Computed values

Crystal & Symmetry & System & Theory & Average volume per atom [Å^3/atom] \\
\hline
rhombohedral CdS4Zn3 & R3m & under an applied pressure of 3 GPa & LDA & 19 \\